Simulation summary

## the gas-phase dissociative ionization e⁻ + SnCl3(NHtBu) → SnCl3 + NHtBu⁺ (rearranged) + 2 e⁻
r2SCAN-D4//ωB97X-D3(BJ) results
remark: not checked against measurements
thermochemical threshold Eth(0 K): 7.62 eV

## formation of [SiCl3]⁻ and rearranged [SiCl3CH2]⁺ from CH2(SiCl3)2(g) by an electron-impact ion-pair process, parent molecule: bis(trichlorosilyl)methane
r2SCAN-D4//ωB97X-D3(BJ) results
remark: not checked against measurements
thermochemical threshold Eth(0 K): 9.62 eV

## gas-phase dissociative electron attachment e⁻ + TiCl(NMe2) → Ti(NMe2) + Cl⁻
PBE0-D3(BJ)//ωB97X-D3(BJ) results
remark: not checked against measurements; a ground state's spin is unsure
thermochemical threshold Eth(0 K): 1.55 eV

## gas-phase dissociative ionization e⁻ + SbHMe2 → SbMe2⁺ + H + 2 e⁻
ωB97M-V//ωB97X-D3(BJ) results
remark: not checked against measurements
thermochemical threshold Eth(0 K): 10.26 eV

## the gas-phase dissociative electron attachment e⁻ + SiMeCl2 → SiCl2 + CH3⁻
CCSD(T)//ωB97X-D3(BJ) results
remark: not checked against measurements
thermochemical threshold Eth(0 K): 1.94 eV

## gas-phase dissociative electron attachment e⁻ + Cu(thd) → Cu⁻ + thd, thd: 2,2,6,6-tetramethyl-3,5-heptanedionato
r2SCAN-D4//ωB97X-D3(BJ) results
remark: not checked against measurements
thermochemical threshold Eth(0 K): 2.26 eV

## gas-phase ion-pair formation e⁻ + Mg(OH)(OMe) → Mg(OH)⁺ + OCH3⁻ + e⁻
ωB97M-V//ωB97X-D3(BJ) results
remark: not checked against measurements
thermochemical threshold Eth(0 K): 9.93 eV

## gas-phase dissociative ionization e⁻ + IrCp(C2Me2)(CO) → Ir(C2Me2)(CO)⁺ + Cp + 2 e⁻, C2Me2: 2-butyne
ωB97M-V//ωB97X-D3(BJ) results
remark: not checked against measurements
thermochemical threshold Eth(0 K): 10.84 eV

## dissociative ionization of gaseous SiH(NH2)3 into Si(NH2)3 + H⁺ + 2 e⁻ by electron impact
PBE0-D3(BJ)//ωB97X-D3(BJ) results
remark: not checked against measurements
thermochemical threshold Eth(0 K): 17.46 eV

## gas-phase ion-pair formation e⁻ + Ru(allyl)I → RuI⁻ + allyl⁺ + e⁻
B2GP-PLYP-D3(BJ)//ωB97X-D3(BJ) results
remark: not checked against measurements
thermochemical threshold Eth(0 K): 9.70 eV

## gas-phase dissociative electron attachment e⁻ + CH2=CMeCOOMe → CH3OC(O)CCH2⁻ + CH3, parent molecule: methyl methacrylate
r2SCAN-D4//ωB97X-D3(BJ) results
remark: not checked against measurements
thermochemical threshold Eth(0 K): 2.39 eV

## gas-phase ion-pair formation e⁻ + BH2(tBu) → BH(tBu)⁺ (rearranged) + H⁻ + e⁻
PBE0-D3(BJ)//ωB97X-D3(BJ) results
remark: not checked against measurements
thermochemical threshold Eth(0 K): 9.47 eV

## reaction WO2Br(g) + e⁻ → WOBr⁺(g) + O⁻(g) + e⁻
r2SCAN-D4//ωB97X-D3(BJ) results
remark: not checked against measurements
thermochemical threshold Eth(0 K): 14.17 eV

## H⁻ production by DEA to gas-phase SnH3(CF3) with SnH2(CF3) as the neutral fragment
B2GP-PLYP-D3(BJ)//ωB97X-D3(BJ) results
remark: not checked against measurements
thermochemical threshold Eth(0 K): 2.64 eV

## gas-phase dissociative electron attachment e⁻ + Nb(NtBu)F2 → NbF2⁻ + NtBu
r2SCAN-D4//ωB97X-D3(BJ) results
remark: not checked against measurements
thermochemical threshold Eth(0 K): 4.40 eV

## EI fragmentation ZnCl + e⁻ → Cl⁺ + Zn + 2e⁻ in the gas phase
PBE0-D3(BJ)//ωB97X-D3(BJ) results
remark: not checked against measurements
thermochemical threshold Eth(0 K): 15.19 eV

## gas-phase dissociative electron attachment e⁻ + SnMeI → SnMe⁻ + I
B2GP-PLYP-D3(BJ)//ωB97X-D3(BJ) results
remark: not checked against measurements
thermochemical threshold Eth(0 K): 2.03 eV

## the gas-phase dissociative ionization e⁻ + HfHF → HfF + H⁺ + 2 e⁻
r2SCAN-D4//ωB97X-D3(BJ) results
remark: not checked against measurements
thermochemical threshold Eth(0 K): 16.42 eV

## gas-phase ion-pair formation e⁻ + Sn(acac) → Sn⁺ + acac⁻ + e⁻, acac: acetylacetonato
CCSD(T)//ωB97X-D3(BJ) results
remark: not checked against measurements
thermochemical threshold Eth(0 K): 7.93 eV

## reaction RuF2Cl(g) + e⁻ → RuFCl⁺(g) + F⁻(g) + e⁻
ωB97M-V//ωB97X-D3(BJ) results
remark: not checked against measurements
thermochemical threshold Eth(0 K): 10.12 eV

## HfF2Cl⁻ + Cl dissociation channel of electron attachment to an isolated HfF2Cl2 molecule
PBE0-D3(BJ)//ωB97X-D3(BJ) results
remark: not checked against measurements
thermochemical threshold Eth(0 K): 4.05 eV

## gas-phase ion-pair formation e⁻ + NiCl2(NHMe2) → NiCl2⁻ + HNMe2⁺ + e⁻
r2SCAN-D4//ωB97X-D3(BJ) results
remark: not checked against measurements
thermochemical threshold Eth(0 K): 6.73 eV

## gas-phase dissociative ionization e⁻ + Co(allyl)(CO)3 → Co(allyl)(CO)2⁺ + CO + 2 e⁻
r2SCAN-D4//ωB97X-D3(BJ) results
remark: not checked against measurements; the double hybrid and the other functionals disagree
thermochemical threshold Eth(0 K): 8.56 eV

## gas-phase ion-pair formation e⁻ + Te2 → Te⁺ + Te⁻ + e⁻, parent molecule: ditellurium
PBE0-D3(BJ)//ωB97X-D3(BJ) results
remark: not checked against measurements
thermochemical threshold Eth(0 K): 9.64 eV

## the gas-phase dissociative ionization e⁻ + Co(NO) → Co + NO⁺ + 2 e⁻
CCSD(T)//ωB97X-D3(BJ) results
remark: not checked against measurements; a ground state's spin is unsure; lacks the spin-orbit correction
thermochemical threshold Eth(0 K): 10.49 eV

## gas-phase dissociative ionization e⁻ + AlMe3(NH3) → AlMe3 + NH3⁺ + 2 e⁻
PBE0-D3(BJ)//ωB97X-D3(BJ) results
remark: not checked against measurements
thermochemical threshold Eth(0 K): 11.00 eV

## gas-phase dissociative ionization e⁻ + EtNH2 → CH3CHNH2⁺ + H + 2 e⁻, parent molecule: ethylamine
ωB97M-V//ωB97X-D3(BJ) results
thermochemical threshold Eth(0 K): 9.47 eV

## the gas-phase dissociative ionization e⁻ + NiCl2(NCMe) → NiCl2⁺ + MeCN + 2 e⁻, NCMe: acetonitrile
r2SCAN-D4//ωB97X-D3(BJ) results
remark: not checked against measurements; a ground state's spin is unsure
thermochemical threshold Eth(0 K): 12.28 eV

## the gas-phase dissociative ionization e⁻ + CH2NHMe → CH2=NH⁺ + CH3 + 2 e⁻, parent molecule: methylaminomethyl radical
ωB97M-V//ωB97X-D3(BJ) results
remark: not checked against measurements
thermochemical threshold Eth(0 K): 10.70 eV

## gas-phase dissociative ionization e⁻ + HfMeF3 → HfF3 + CH3⁺ + 2 e⁻
r2SCAN-D4//ωB97X-D3(BJ) results
remark: not checked against measurements
thermochemical threshold Eth(0 K): 13.40 eV

## gas-phase dissociative ionization e⁻ + HNEt2 → NEt2⁺ (rearranged) + H + 2 e⁻, parent molecule: diethylamine
B2GP-PLYP-D3(BJ)//ωB97X-D3(BJ) results
remark: this method's mean absolute error is over its lab check's limit
thermochemical threshold Eth(0 K): 8.94 eV

## VOCl⁻ + O dissociation channel of electron attachment to an isolated VO2Cl molecule
ωB97M-V//ωB97X-D3(BJ) results
remark: not checked against measurements; unsure, as CCSD(T) disagrees
thermochemical threshold Eth(0 K): 3.24 eV